{"compound": "CdSe6Sn5", "space_group": "C2/m", "system": "neutral v_Se (site 1 of 2), vs. pure elements, 36 atoms/cell", "method": "r2SCAN", "energy of formation [eV]": 1.65}
{"compound": "Nb14WPt", "space_group": "Cmmm", "system": "neutral C interstitial, 32-atom cell, from the pure elements", "method": "N12", "remark": "doubtful: it includes the strain energy of another functional's geometry", "energy of formation [eV]": -0.71}
{"compound": "In3Al2AsSb4", "space_group": "Imm2", "system": "neutral Al vacancy (next to 2 As and 2 Sb), 30-atom cell, from the pure elements", "method": "r2SCAN", "energy of formation [eV]": 3.19}
{"compound": "LiO6Pb2Sc", "space_group": "R3", "system": "neutral O_i, vs. pure elements, 40 atoms/cell", "method": "PBEsol", "energy of formation [eV]": 1.16}
{"compound": "Al3As4In", "space_group": "P-4m2", "system": "neutral In_As (site 2 of 5), vs. pure elements, 32 atoms/cell", "method": "PET-MAD-S 1.6 (machine-learned potential)", "energy of formation [eV]": 2.93}
{"compound": "CoNi3Si8", "space_group": "Fmmm", "system": "neutral v_Ni (site 1 of 2), vs. pure elements, 24 atoms/cell", "method": "PET-OMat-S (machine-learned potential)", "energy of formation [eV]": 2.55}
{"compound": "AlNbNi2", "space_group": "P6_3/mmc", "system": "neutral Ni_Nb, vs. pure elements, 32 atoms/cell", "method": "HSE06", "remark": "doubtful: it includes the strain energy of another functional's geometry", "energy of formation [eV]": 2.05}
{"compound": "Zr3PtN", "space_group": "Cmcm", "system": "neutral Zr vacancy (15-fold site), 30-atom cell, from the pure elements", "method": "HSE06", "remark": "doubtful: it includes the strain energy of another functional's geometry", "energy of formation [eV]": 4.12}
{"compound": "C2MoSiTi2", "space_group": "P6_3mc", "system": "neutral Si_C (next to 3 Mo and 3 Ti), vs. pure elements, 48 atoms/cell", "method": "PBEsol", "energy of formation [eV]": 2.94}
{"compound": "CoH3Sc", "space_group": "Cmcm", "system": "neutral H_i, vs. pure elements, 40 atoms/cell", "method": "PBEsol", "energy of formation [eV]": 0.02}
{"compound": "Pt4S3Te5", "space_group": "P3m1", "system": "neutral v_S (site 1 of 3), vs. pure elements, 36 atoms/cell", "method": "PET-OMat-S (machine-learned potential)", "remark": "doubtful: it includes the strain energy of another functional's geometry", "energy of formation [eV]": 1.17}
{"compound": "C2NbTa", "space_group": "R-3m", "system": "neutral v_C (next to 6 Nb), vs. pure elements, 32 atoms/cell", "method": "optB88-vdW", "remark": "doubtful: it includes the strain energy of another functional's geometry", "energy of formation [eV]": 0.48}
{"compound": "Au2SbSr2", "space_group": "C2/m", "system": "neutral Sb_Au, vs. pure elements, 30 atoms/cell", "method": "PBEsol", "remark": "doubtful: it relaxed to a cell whose proportions differ from the given one's by over 8%", "energy of formation [eV]": 0.02}
{"compound": "AuAg", "space_group": "P-3m1", "system": "neutral He interstitial, 36-atom cell, Au-rich", "method": "r2SCAN+rVV10", "remark": "doubtful: it includes the strain energy of another functional's geometry", "energy of formation [eV]": 2.95}
{"compound": "B2IrN2NiY2", "space_group": "P-4m2", "system": "neutral v_Ir, vs. pure elements, 32 atoms/cell", "method": "r2SCAN", "energy of formation [eV]": 3.34}
{"compound": "Al2As7Ga2In3", "space_group": "I-4m2", "system": "neutral Al_Ga, vs. pure elements, 28 atoms/cell", "method": "vdW-DF-cx", "remark": "doubtful: it includes the strain energy of another functional's geometry", "energy of formation [eV]": -0.34}
{"compound": "Al3As4In4Sb3", "space_group": "R3m", "system": "neutral v_As (site 1 of 4), vs. pure elements, 42 atoms/cell", "method": "PBEsol", "remark": "doubtful: it relaxed to a cell whose proportions differ from the given one's by over 8%", "energy of formation [eV]": 1.82}
{"compound": "Sc2TiGa9", "space_group": "P4/mmm", "system": "neutral Ga vacancy (site 1 of 4), 24-atom cell, from the pure elements", "method": "r2SCAN", "remark": "doubtful", "energy of formation [eV]": 0.29}
{"compound": "PdRh2", "space_group": "P-3m1", "system": "neutral B_i, supercell of 27 atoms, under palladium-rich conditions", "method": "MACE-MPA-0 (machine-learned potential)", "energy of formation [eV]": -0.47}
{"compound": "CCaLa2Sn", "space_group": "P4/mmm", "system": "neutral N_i, vs. pure elements, 30 atoms/cell", "method": "r2SCAN+SOC", "energy of formation [eV]": -0.51}
{"compound": "Mg2Pb3S3Se2", "space_group": "Cm", "system": "neutral v_Pb (site 2 of 3), vs. pure elements, 30 atoms/cell", "method": "r2SCAN", "remark": "doubtful", "energy of formation [eV]": 2.25}
{"compound": "In2AsSb", "space_group": "Pmc21", "system": "neutral O interstitial, 32-atom cell, from the pure elements", "method": "LAK", "remark": "doubtful: it includes the strain energy of another functional's geometry", "energy of formation [eV]": -1.14}
{"compound": "Zr5TaSb2", "space_group": "C2/c", "system": "neutral Sb-on-Ta antisite, 32-atom cell, from the pure elements", "method": "PET-OMAD-S (machine-learned potential)", "energy of formation [eV]": -2.05}
{"compound": "Al2Au4MgY", "space_group": "R-3m", "system": "neutral v_Au (14-fold site), vs. pure elements, 32 atoms/cell", "method": "r2SCAN+rVV10", "remark": "doubtful: it includes the strain energy of another functional's geometry", "energy of formation [eV]": 0.92}
{"compound": "AsIn5Sb4", "space_group": "C2/m", "system": "neutral v_Sb (site 1 of 2), vs. pure elements, 30 atoms/cell", "method": "r2SCAN", "remark": "doubtful: it includes the strain energy of another functional's geometry", "energy of formation [eV]": 0.23}
{"compound": "Al6Ti7", "space_group": "R-3m", "system": "neutral v_Ti (14-fold site), supercell of 52 atoms, under titanium-rich conditions", "method": "HSE06", "remark": "doubtful: it includes the strain energy of another functional's geometry", "energy of formation [eV]": 2.26}
{"compound": "Al3As4In2P", "space_group": "R3m", "system": "neutral v_As (next to 4 In), vs. pure elements, 40 atoms/cell", "method": "AM05", "remark": "doubtful: it includes the strain energy of another functional's geometry", "energy of formation [eV]": 2.08}
{"compound": "Al2As2Ga5P5", "space_group": "Cm", "system": "neutral v_P (site 1 of 5), vs. pure elements, 28 atoms/cell", "method": "SCAN+rVV10", "remark": "doubtful: it includes the strain energy of another functional's geometry", "energy of formation [eV]": 3.77}
{"compound": "O5Ta2", "space_group": "Cmmm", "system": "neutral Li_i, vs. pure elements, 28 atoms/cell", "method": "PET-OMAD-S (machine-learned potential)", "energy of formation [eV]": -2.11}
{"compound": "Ag2AuS4V", "space_group": "I-42m", "system": "neutral Va_Au, vs. pure elements, 32 atoms/cell", "method": "PET-OMat-S (machine-learned potential)", "energy of formation [eV]": 0.24}
{"compound": "Al4Ba2GeSi3", "space_group": "P-4m2", "system": "neutral v_Si (5-fold site), vs. pure elements, 30 atoms/cell", "method": "HSE06", "remark": "doubtful: it includes the strain energy of another functional's geometry", "energy of formation [eV]": 2.06}
{"compound": "AuInSb", "space_group": "P3m1", "system": "neutral v_Au, vs. pure elements, 27 atoms/cell", "method": "HSE06", "remark": "doubtful: it includes the strain energy of another functional's geometry", "energy of formation [eV]": 0.32}